Calculated properties

PET-OMat-S (machine-learned potential) predicts that Hf1 Ni1 Si2 (Pmma) has a bulk modulus of 135 GPa.